Computed values

At the r²SCAN+SOC level, GaCuBrCl3 (P1) shows a spin splitting of the valence band of 0.00 meV, an α (VB spin splitting) of 0.05 eV Å, a conduction-band spin splitting of 0.00 meV and a coefficient α of the linear-in-k spin splitting in the conduction band of 0.07 eV Å.
At the r²SCAN+SOC level, HgAg2Cl2F2 (C2/m) shows a spin splitting of the valence band of 0.00 meV, an α (VB spin splitting) of 0.00 eV Å, a conduction-band spin splitting of 0.00 meV and a coefficient α of the linear-in-k spin splitting in the conduction band of 0.00 eV Å.
At the r²SCAN+SOC level, TaSr3NaO6 (R-3c) shows a spin splitting of the valence band of 0.00 meV, an α (VB spin splitting) of 0.00 eV Å, a conduction-band spin splitting of 0.00 meV and a coefficient α of the linear-in-k spin splitting in the conduction band of 0.00 eV Å.
At the r²SCAN+SOC level, K2SeCl8 (C2/m) shows a spin splitting of the valence band of 0.00 meV, an α (VB spin splitting) of 0.00 eV Å, a conduction-band spin splitting of 0.00 meV and a coefficient α of the linear-in-k spin splitting in the conduction band of 0.00 eV Å.
At the r²SCAN+SOC level, Ba2SnSe2S2 (P21/m) shows a spin splitting of the valence band of 0.00 meV, an α (VB spin splitting) of 0.00 eV Å, a conduction-band spin splitting of 0.00 meV and a coefficient α of the linear-in-k spin splitting in the conduction band of 0.00 eV Å.
At the r²SCAN+SOC level, As2TeSeI2 (Pm) shows a spin splitting of the valence band of 140 meV, a conduction-band spin splitting of 25 meV and a coefficient α of the linear-in-k spin splitting in the conduction band of 0.77 eV Å.
At the r²SCAN+SOC level, CaAtCl (C2/m) shows a spin splitting of the valence band of 0.00 meV, an α (VB spin splitting) of 0.00 eV Å, a conduction-band spin splitting of 0.00 meV and a coefficient α of the linear-in-k spin splitting in the conduction band of 0.00 eV Å.
According to r²SCAN+SOC, SnCa2O2S2 (C2/m) has a spin splitting of the valence band of 0.00 meV, an α (VB spin splitting) of 0.00 eV Å, a conduction-band spin splitting of 0.00 meV and a coefficient α of the linear-in-k spin splitting in the conduction band of 0.00 eV Å.
According to r²SCAN+SOC, LuScO2I2 (C2/m) has a spin splitting of the valence band of 0.00 meV, an α (VB spin splitting) of 0.00 eV Å, a conduction-band spin splitting of 0.00 meV and a coefficient α of the linear-in-k spin splitting in the conduction band of 0.00 eV Å.
At the r²SCAN+SOC level, NH4SbO2 (P2_1/c) shows a spin splitting of the valence band of 0.00 meV, an α (VB spin splitting) of 0.00 eV Å, a conduction-band spin splitting of 0.00 meV and a coefficient α of the linear-in-k spin splitting in the conduction band of 0.00 eV Å.
According to r²SCAN+SOC, AgSrBaSb (F-43m) has a spin splitting of the valence band of 4 meV and a conduction-band spin splitting of 0.00 meV.
At the r²SCAN+SOC level, C26H42Cl4N4O (P1) shows a spin splitting of the valence band of 0.00 meV and a conduction-band spin splitting of 0.00 meV.